DFT results

According to HSE06, WRh₂O₆ (P4₂/mnm, No. 136) has a calculated least direct gap of 1.35 eV, a calculated band gap with spin-orbit coupling of 1.21 eV and a calculated least direct gap with spin-orbit coupling of 1.30 eV.